formula & system & method & lowest Wiberg bond order from Ca to the ligand's phenolic O & highest Wiberg bond order from Ca to the ligand's phenolic O & WBI of the Ca–O(hydroxide) bond & lowest Ca–O(H2O) WBI & maximum Ca–OH₂ Wiberg bond index \\
\hline
aqueous [Ca(C6H4O2)(OH)(H2O)5]⁻ & distorted dodecahedral, singlet, ligand bound by 2 phenolic O; ligand, in any protonation state: catecholate & ωB97M-V/SMD//B3LYP-D4 with no outer waters & 0.05 & 0.07 & 0.06 & 0.04 & 0.05 \\